HfO2 (Pca21), Lu on Hf's site, charge +1, spin 1, about C1 symmetry, nucleus: Hf with 7 O at 2.02 to 2.18 Å, 3.13 Å from the atom with the most spin / r2SCAN on HSE06 geometries (remark: a lower, rearranged state exists; the electron may be partly the host's own) / site spin magnetisation (Voronoi-cell integration) -0.021 electrons